Calculated properties

At the MACE-MPA-0 (machine-learned potential) level, As(Sb) (9-fold site) in Pd2Sb [Cc] (1 in 12) shows a ΔE_sub of 0.3 eV.
According to DFT-PBEsol, CaAlAsO(11-20) surface [P63mc] (7.8 Å film) has an E_surf of 0.9 J m-2.
According to r2SCAN+D4, BaBePH(11-20) surface [P3m1] (9.9 Å film) has an E_surf of 0.7 J m-2.
At the PBEsol+DMFT level, Cd(Ga) in ZrNi4Ga [F-43m] (1 in 4) shows a largest persistent d-electron local moment in the paramagnet of 0.085 μ_B and a largest unscreened (instantaneous) d-shell local moment of 1.022 μ_B.
According to optPBE-vdW, Ti3Sn(100) surface [I4/mmm] (8.0 Å film) has an E_vac − EF of 4.2 eV.
At the vdW-DF2 level, neutral Vac(Nb) (14-fold site) in Ti4Nb3Pd [Pmmm] (32-atom cell) shows a DOS within ~0.4 eV of EF of 1.438 states/eV per atom.
At the DFT-PBEsol level, Hf6AuAs2(10-10) surface [P-62m] (6.4 Å film) shows an E_vac − EF of 4.0 eV.
At the DFT (LDA) level, Ni(Cu) (site 3 of 5) in RhPt3Cu12 [P4/mmm] (8.33% Ni) shows a DOS within ~0.4 eV of EF of 0.777 states/eV per atom.
At the hybrid DFT (HSE06) level, ScHf4Rh5(110) surface [P4/mmm] (9.2 Å film) shows a DOS within ~0.2 eV of EF of 0.405 states/eV per atom.
According to DFT-PBEsol, neutral Sn(i) in AuCu6Sn5 [P-6m2] (36-atom cell, from the pure elements) has an E_f of -0.2 eV.
According to DFT (r2SCAN), Ta(Zr) (site 1 of 2) in Zr4SnS8 [R-3m] (1 in 8) has a length of lattice vector a of 7.215 Å, a c lattice constant of 20.51 Å, a mean distance between the dopant and its 6 nearest neighbours of 2.517 Å and a volume change per atom of -2.000 %.
According to EAM (force field), Co7Ni2Cu [P3m1] has a bulk modulus B0 of 174 GPa.
At the hybrid DFT (HSE06) level, ordered Mg0.5Zn0.5Se(100) surface [Pmn21] (6.1 Å film) shows a computed Eg^dir of 3.294 eV.
At the OFR2 level, neutral Vac(Rh) in SrRh2SiGe [I4mm] (25-atom cell) shows a DOS within ~0.4 eV of EF of 0.361 states/eV per atom.
According to DFT (LDA), Pd(Pt) in Nb2Mn3Pt [P63/mmc] (1 in 6) has a DOS within ~0.4 eV of EF of 1.027 states/eV per atom.
According to DFT (r2SCAN), Ti2Ni2Al(100) surface [P4/mbm] (10.1 Å film) has an E_vac − EF of 3.8 eV.
According to DFT (r2SCAN), Au(Nb) in lithium niobite (LiNbO2) (1 in 8) has a cell spin magnetic moment of 2 μ_B and a highest spin magnetic moment among all atomic sites of 0.332 μ_B.
According to sX-LDA, ordered AlP0.5As0.5(100) surface [Pca21] (10.2 Å film) has an E_vac − E_CBM of 4.3 eV.
At the DFT-PBEsol level, W2Co2Cu3Ni [Fmmm] shows a bulk modulus B0 of 242 GPa.
At the DFT-PBEsol level, La3In2Ge(10-10) surface [P-3m1] (18.6 Å film) shows an E_surf of 1.0 J m-2.
According to hybrid DFT (HSE06), Br(S) in Zr3N2S [P63/mmc] (1 in 6) (remark: doubtful: the cell isn't fully relaxed) has a ΔE_sub of 2.5 eV.
According to DFT-PBEsol, Lu2Sc4Al2N [I4/mmm] has a DOS within ~0.4 eV of EF of 0.798 states/eV per atom, a VRH shear modulus G of 55.70 GPa, a polycrystalline Young's modulus (Hill) of 135.6 GPa, a largest normal-mode wavenumber at the simulation cell's Brillouin-zone center of 477.2 cm^-1, an energy of mixing ΔE_mix (reference states: Sc6Al2N and Lu6Al2N, both in space group Fm-3m) of 6.342 meV per atom and a Hill-averaged Poisson ratio of 0.217.
At the rVV10 level, an ultrathin sheet of HfTaTi2Se8 [Cm] (2 layers) shows a DOS within ~0.2 eV of EF of 0.437 states/eV per atom.
At the HSE06@PBE level, neutral O(i) in ordered Ge0.75Si0.25O2 [C2] (24-atom cell) shows a computed largest gap near EF of 5.001 eV and a computed E_LUMO − E_HOMO of 5.001 eV.
According to DFT (r2SCAN), neutral Vac(Zn) (site 1 of 4) in Zr3PdZn8 [Cm] (36-atom cell) has an average outward displacement of the defect's nearest neighbors of -0.080 Å and a largest displacement of a host atom of 0.100 Å.
According to DFT (r2SCAN), Ni(Fe) (8-fold site) in Fe5Ge3 [P63/mcm] (1 in 20) has a DOS within ~0.4 eV of EF of 0.666 states/eV per atom, a spin polarization around the Fermi energy of -49.82 %, a cell spin magnetic moment of 45.82 μ_B and a highest spin magnetic moment among all atomic sites of 2.842 μ_B.
According to DFT (r2SCAN), neutral Vac(Hg) (site 3 of 3) in Cd2Hg3STe4 [Cm] (30-atom cell, from the pure elements) has an E_f of 1.6 eV.
According to hybrid DFT (HSE06), a (110)-oriented slab of Cs2Ga2As2O (about 8 Å thick (on the ordered crystal's own axes)) has an IP of 3.4 eV.
According to DFT-PBEsol, Cd(Sb) in famatinite Cu3SbS4 (1 in 4) has a ΔE_sub of -0.3 eV.
At the hybrid DFT (HSE06) level, a neutral Ag vacancy (next to 2 Ag, 6 In and 2 Sn) in Ag3In5Sn [Cm] (27-atom cell) shows a DOS within ~0.4 eV of EF of 0.360 states/eV per atom.
At the hybrid DFT (HSE06) level, Ge substituting for Ti in C15 TiCo2 [Fd-3m] (1 in 8) shows a ΔE_sub of -11.7 eV.
At the hybrid DFT (HSE06) level, CdAt3 [C2] shows a computed largest gap near EF of 2.328 eV and a computed E_LUMO − E_HOMO of 2.328 eV.